dissociation of adsorbed CH3OH into adsorbed CH2OH and H on Mo(321) with 2.4 preadsorbed Cp ligands per nm², surface cell area 1.67 nm² | optB88-vdW//rev-vdW-DF2 (remark: the same calculation in rev-vdW-DF2 missed its lab check on clean surfaces' barriers; the layer has a lower arrangement that the search missed) | Ea from the adsorbed reactant 0.89 eV | reverse barrier height, Eb,rev, from products at infinite separation on the surface 1.14 eV
surface reaction SiHI3(a) → SiI3(a) + H(a) on the Si termination of hexagonal MoSi2(10-11) | RPBE//rev-vdW-DF2 (remark: the saddle is mainly another motion than the bond's breaking; further bonds break past the saddle; the reactant is unbound in this method, so this means little) | Ea from the adsorbed reactant 0.38 eV
formation of CH3* and OH* from CH3OH* on rhodium (111) precovered with CH2CHCH2 at an areal density of 3.0 × 10¹⁴ cm⁻², surface cell area 1.01 nm² | r2SCAN+rVV10//rev-vdW-DF2 (remark: the same calculation in rev-vdW-DF2 missed its lab check on clean surfaces' barriers; a lower path, on which other bonds change too, may exist; the slab's lower magnetic state isn't used) | Ea from the adsorbed reactant 1.98 eV | reverse barrier height, Eb,rev, from products at infinite separation on the surface 2.34 eV | ETS − E(gas-phase reactant) 1.40 eV
reaction Ru(cod)(CO)3* → Ru(CO)3* + cod* on Ru(0001) precovered with 7.5 NH per nm², 1.59 nm² cell, cod: 1,5-cyclooctadiene | rev-vdW-DF2 (remark: this method missed its lab check on clean surfaces' barriers; it may split as it lands; the layer has a lower arrangement that the search missed; only an estimate, as no saddle converged) | Ea from the adsorbed reactant 2.25 eV
the reaction Ir(EtCp)(CO)2* → Ir(EtCp)(CO)* + CO* on Ir(111) precovered with 5.6 NH per nm², 1.61 nm² cell | rev-vdW-DF2 (remark: this method missed its lab check on clean surfaces' barriers; the layer rearranges into a higher form than its reference, and a lower one may exist; an adsorbate's ring lies on the surface, and has nearly left its metal; the layer has a lower arrangement that the search missed; the barrier may be too high, as the path starts above the reactants' lowest state; the search may have missed a lower arrangement of the layer) | Ea from the adsorbed reactant 1.03 eV
AlBrCl* → AlCl* + Br* on the Al-terminated D0₂₃ ZrAl3(110) surface | RPBE//rev-vdW-DF2 | Ea from the adsorbed reactant 0.18 eV
Hf(HI)NI3* → HfNI3* + HI* on Hf/N-terminated HfN(100) | optB88-vdW//rev-vdW-DF2 (remark: the same calculation in rev-vdW-DF2 missed its lab check; freeing the products takes more than this barrier; only an estimate, as no saddle converged; a reactant or product has no intact minimum) | Ea from the adsorbed reactant 0.30 eV
reaction Al(CH3)(Cp)* → Al(CH3)* + (Cp)* on Al/Ru-terminated RuAl(110) | r2SCAN+rVV10//rev-vdW-DF2 (remark: the same calculation in rev-vdW-DF2 missed its lab check; an adsorbate's ring lies on the surface, and has nearly left its metal; the slab's lower magnetic state isn't used) | Ea from the adsorbed reactant 0.12 eV
CH3CH(CH3)NCC* → CH3CH(CH3)N* + C2* on Co/Si-terminated CoSi2(110) | r2SCAN+rVV10//rev-vdW-DF2 (remark: the same calculation in rev-vdW-DF2 missed its lab check) | Ea from the adsorbed reactant 0.56 eV
the reaction Al(N(CH3)2)3* → Al(N(CH3)2)2* + N(CH3)2* on Al-terminated θ-CuAl2(001) precovered with 21.9 Cu per nm², 1.83 nm² cell | optB88-vdW//rev-vdW-DF2 (remark: the same calculation in rev-vdW-DF2 missed its lab check on clean surfaces' barriers; the surface itself rearranges; the layer has a lower arrangement that the search missed; the layer rearranges into a lower form than its reference; the layer is metastable) | Ea from the adsorbed reactant 0.77 eV
reaction Ni(iPr-dad)2* → Ni(iPr-dad)* + iPr-dad* on Ni/Si-terminated NiSi(111) precovered with 3.9 Cl per nm², 1.54 nm² cell, iPr-dad: 1,4-diisopropyl-1,4-diazabutadiene | r2SCAN+rVV10//rev-vdW-DF2 (remark: the same calculation in rev-vdW-DF2 missed its lab check on clean surfaces' barriers; includes a transfer of charge that depends on the cell, and is probably overstated; the search may have missed a lower arrangement of the layer) | Ea from the adsorbed reactant 1.56 eV